Crystal; Case; Theory; Remark; Result
clean Cu(111); reaction Si2H6 → SiH3* + SiH3* (dissociative adsorption), periodic surface cell, 0.88 nm²; r2SCAN+rVV10; the saddle may be that of another motion; "transition-state interatomic distance of the Si–Si bond broken in the reaction 3.13 Å; lower bound on the magnitude of the imaginary frequency at the transition state 180 cm-1"
bare Pt(111); ordered monolayer of the alkyne C10H18 (R-C≡CH → RCC* + ½ H2, R = octyl), 5 molecules per nm², 1 per cell; rev-vdW-DF2; "this kind of calculation missed its lab check; such tilts were far too large"; inclination of the molecular tails to the surface normal 35 deg